{"compound": "gas-phase reaction HfI4 + SiH3NHSiH3 → Hf(N(SiH3)2)I3 + HI", "system": "second reactant: a molecular model of an imide bridge; surface modeled: silicon nitride", "method": "r2SCAN-D4//ωB97X-D3(BJ)", "remark": "not checked against measurements; another of the model's groups binds in the highest saddle, which may lie too low", "activation enthalpy at 298 K (from separated reactants, singlet path) [kJ/mol]": 61.9}
{"compound": "gas-phase reaction Mo(CO)5 + HOSiH2OSiH2OH → MoH(OSiH2OSiH2OH)(CO)5", "system": "second reactant: a molecular model of a pair of neighbouring silanols; surface modeled: silica", "method": "ωB97M-V//ωB97X-D3(BJ)", "remark": "not checked against measurements; a proton relay through the neighboring OH wasn't searched, and can be far lower", "activation enthalpy at 298 K (from separated reactants, singlet path) [kJ/mol]": 66.0}
{"compound": "gas-phase reaction GaMe3 + H2S → GaMe2(SH) + CH4", "method": "ωB97M(2)//PBE0-D3(BJ)", "remark": "not checked against measurements; the barrier from the reactants' complex may be much higher", "activation enthalpy at 298 K (one step, from separated reactants) [kJ/mol]": 52.6}
{"compound": "gas-phase reaction SeBr2 + NH3 → SeBr(NH2) + HBr", "method": "ωB97M(2)//PBE0-D3(BJ)", "remark": "not checked against measurements; the barrier from the reactants' complex may be much higher", "activation enthalpy at 298 K (one step, from separated reactants) [kJ/mol]": 29.1}
{"compound": "gas-phase reaction Nb(OMe)5 → NbH(OMe)4 + HCHO", "method": "PBE0-D3(BJ)", "remark": "not checked against measurements; the saddle lies below the separated products", "activation enthalpy at 298 K (one step) [kJ/mol]": 201.9, "activation entropy at 298 K and 1 bar (one step) [J/(mol K)]": 6}
{"compound": "ligand redistribution GeH4(g) + SiH2Cl2(g) → GeH3Cl(g) + SiH3Cl(g)", "method": "CCSD(T)//ωB97X-D3(BJ)", "remark": "not checked against measurements; its basis overbinds saddles with such heavy atoms, so the barrier is probably too low", "activation enthalpy at 298 K (from separated reactants, singlet path) [kJ/mol]": 195.4}
{"compound": "gas-phase abstraction Ru(PhEt)(chd) + H → Ru(cyclo[C(CH2CH2)CHCHCHCHCH])(chd) + H2", "system": "PhEt: ethylbenzene, chd: 1,3-cyclohexadiene", "method": "PBE0-D3(BJ)//ωB97X-D3(BJ)", "remark": "the same calculation in ωB97M-V missed its lab check on activation energies", "activation enthalpy at 298 K (from separated reactants, doublet path) [kJ/mol]": 26.7}
{"compound": "addition channel of the gas-phase MoOCl3 + CH3OH reaction leading to Mo(CH3O)(OH)Cl3", "method": "r2SCAN-D4//ωB97X-D3(BJ)", "remark": "not checked against measurements", "activation enthalpy at 298 K (from separated reactants, doublet path) [kJ/mol]": 42.3}
{"compound": "gas-phase reaction Li(Me-amd) + H2O → Li(OH) + HMe-amd", "system": "Me-amd: N,N'-dimethylacetamidinato", "method": "CCSD(T)//PBE0-D3(BJ)", "remark": "not checked against measurements; the saddle lies below the separated products; the reactants first form a complex; the barrier from the reactants' complex may be much higher", "activation enthalpy at 298 K (one step, from separated reactants) [kJ/mol]": -65.9}
{"compound": "gas-phase reaction MoOF4 + HOSiH2OSiH2OH → MoO(OSiH2OSiH2OH)F3 + HF", "system": "path: proton relay through the neighboring OH; second reactant: a molecular model of a pair of neighbouring silanols; surface modeled: silica", "method": "PW6B95-D3(BJ)//ωB97X-D3(BJ)", "remark": "not checked against measurements; the direct proton transfer may be lower", "activation enthalpy at 298 K (from separated reactants, singlet path) [kJ/mol]": -5.3}
{"compound": "the gas-phase addition VOCl3 + CH3OH → V(CH3O)(OH)Cl3", "method": "PW6B95-D3(BJ)//ωB97X-D3(BJ)", "remark": "not checked against measurements", "activation enthalpy at 298 K (from separated reactants, singlet path) [kJ/mol]": 112.6}
{"compound": "gas-phase reaction SiMe2Cl2 + HF → SiMe2FCl + HCl", "method": "PBE0-D3(BJ)", "remark": "not checked against measurements; the barrier from the reactants' complex may be much higher", "activation enthalpy at 298 K (one step, from separated reactants) [kJ/mol]": 105.2, "activation entropy at 298 K and 1 bar (one step, from separated reactants) [J/(mol K)]": -141}
{"compound": "gas-phase reaction ZnH(NiPr2) → ZnH2 + iPrN=CMe2", "method": "CCSD(T)//PBE0-D3(BJ)", "remark": "not checked against measurements", "activation enthalpy at 298 K (one step) [kJ/mol]": 157.5}
{"compound": "bimolecular gas-phase insertion step SiCl2 + SiH3N(CH3)2 → CH3N(CH3)SiH2SiHCl2", "method": "CCSD(T)//ωB97X-D3(BJ)", "remark": "the same calculation in ωB97M-V missed its lab check on activation energies", "activation enthalpy at 298 K (from separated reactants, singlet path) [kJ/mol]": 32.9}
{"compound": "the gas-phase reaction Ge(hmds)2 + H2O → Ge(hmds)(OH) + SiMe3(NHSiMe3)", "system": "hmds: bis(trimethylsilyl)amido", "method": "ωB97M(2)//PBE0-D3(BJ)", "remark": "not checked against measurements; the barrier from the reactants' complex may be much higher", "activation enthalpy at 298 K (one step, from separated reactants) [kJ/mol]": 15.9}
{"compound": "gas-phase reaction AsH2(iPr) → AsH + C3H8", "method": "r2SCAN-D4//ωB97M-V", "remark": "not checked against measurements; the products need a change of spin", "activation enthalpy at 298 K (one step) [kJ/mol]": 194.2}
{"compound": "gas-phase reaction cyclo[CH2CH2CH2CH2CH2] → cyclo[CH2CH2CH2CHCH] + H2", "method": "r2SCAN+rVV10//PBE0-D3(BJ)", "remark": "the same calculation in ωB97M-V missed its lab check on main-group barriers", "activation enthalpy at 298 K (one step) [kJ/mol]": 464.2}
{"compound": "the gas-phase ligand exchange Ni(CH2CHCH2)Cp + SiH2Cl2 → NiCpCl + SiH2ClCH2CHCH2", "method": "ωB97M-V//ωB97X-D3(BJ)", "remark": "not checked against measurements", "activation enthalpy at 298 K (from separated reactants, triplet path) [kJ/mol]": 80.1}
{"compound": "the gas-phase ligand exchange Ir(acac)(CO)2 + SiH2Cl2 → IrH(CO)2 + SiHCl2OC(CH3)(CHC(CH3)(O))", "system": "acac: acetylacetonate", "method": "PBE0-D3(BJ)//ωB97X-D3(BJ)", "remark": "not checked against measurements; the saddle lies below the separated products", "activation enthalpy at 298 K (from separated reactants, singlet path) [kJ/mol]": 84.1}
{"compound": "gas-phase reaction AlH2(EtCp) → AlH + cyclo[C(CH2CH3)CHCH2CHCH]", "method": "ωB97M(2)//PBE0-D3(BJ)", "remark": "the same calculation in ωB97M-V missed its lab check on main-group barriers; a bond opens before this saddle, over an unknown barrier", "activation enthalpy at 298 K (one step) [kJ/mol]": 202.7}
{"compound": "the gas-phase reaction As(NiPr2)3 → As(NHiPr)(NiPr2)2 + propene", "method": "ωB97M-V//PBE0-D3(BJ)", "remark": "not checked against measurements", "activation enthalpy at 298 K (one step) [kJ/mol]": 265.8, "Gibbs energy of activation at 298 K and 1 bar (one step) [kJ/mol]": 264, "Gibbs energy of activation at 500 K and 1 bar (one step) [kJ/mol]": 263, "Gibbs energy of activation at 700 K and 1 bar (one step) [kJ/mol]": 261}
{"compound": "the gas-phase reaction WF6 + H2 → WHF5 + HF", "method": "ωB97M(2)//PBE0-D3(BJ)", "remark": "not checked against measurements", "activation enthalpy at 298 K (one step, from separated reactants) [kJ/mol]": 188.6}
{"compound": "NbBr5 + HI → NbBr4I + HBr (gas-phase protonolysis)", "method": "ωB97M-V//ωB97X-D3(BJ)", "remark": "this method missed its lab check on activation energies", "activation enthalpy at 298 K (from separated reactants, singlet path) [kJ/mol]": 26.8}
{"compound": "the gas-phase abstraction SiF4 + SiH3 → SiF3 + SiH3F", "method": "r2SCAN-D4//ωB97X-D3(BJ)", "remark": "the same calculation in ωB97M-V missed its lab check on activation energies", "activation enthalpy at 298 K (from separated reactants, doublet path) [kJ/mol]": 104.2}